formula; space group; theory; remark; m_e* [m₀]
CsSiO6I; P312; DFT-PBEsol; -; 0.64
Ag₂GeMgS₄; P4̄2m, tetragonal; DFT-PBEsol; -; 0.30
CaCdK₂Sb₂; P4̄m2, tetragonal; SCAN+rVV10; -; 0.12
CrCu₂S₄; I4̄2m, tetragonal; M11-L; -; 1.82
Ca₃Nb₂O₈; C2/m, monoclinic; DFT-PBEsol; -; 0.60
CrGa₂N₃; C2/m, monoclinic; DFT-HSE06; -; 0.36
CdMg₂S₄Zn; I4̄2m, tetragonal; DFT-PBEsol; -; 0.20
TlSnGaF6; P3; DFT-HSE06; -; 0.68
Ba₂F₆Pb; Immm, orthorhombic; DFT (LDA); -; 0.94
Rb2LuGaCl6; R-3; optB88-vdW; -; 0.84
Ba2SnS4; Ama2; DFT-r2SCAN; -; 0.56
AlB₄N₅; Imm2, orthorhombic; DFT-r2SCAN; doubtful; 0.40
SbAs3O2S4; Cm; rVV10; -; 0.49
Sc2Ga2AlN5; R3m; r²SCAN+D3(BJ); -; 0.52
IrNbPb; F4̄3m, cubic; TASK; -; 0.27
Mg₂N₃Ta; C2/m, monoclinic; AM05; -; 0.38
Ba₃SSe₂; Immm, orthorhombic; TASK; doubtful; 0.44
AgBGeO₄; I4̄, tetragonal; DFT-PBEsol; -; 0.38
C4F12P2; P-1; HSE06+D3(BJ); doubtful; 3.99
In₄P₄PbSe; R3m, rhombohedral; DFT-PBEsol; -; 0.73
Bi₂Ga₂O₇Sr; R32, rhombohedral; DFT-PBEsol; -; 0.91
As₃Mg₂SbSr₄; Cm, monoclinic; r²SCAN+rVV10; doubtful; 0.35
BaClPSr; R3m, rhombohedral; TASK; -; 0.51
Ba₂PtSe; R3̄m, rhombohedral; TASK; -; 0.40